Computed values

Formula  System  Method  Remark  Activation energy from the adsorbed state [eV]
bare (110) face of molybdenum  reaction [C4H9S]* + Mo(PhEt)2 → [C4H9S]Mo(PhEt)* + PhEt (Mo(PhEt)2 = bis(ethylbenzene)molybdenum) at a full inhibitor layer of butanethiol (bound by BuSH → C4H9S* + ½ H2; 5.9 per nm²), less one molecule per cell,, A = 1.54 nm² per cell  optB88-vdW//r2SCAN+rVV10  not checked against measurements; from a constrained structure, not a true saddle; its electronic state is in doubt  5.42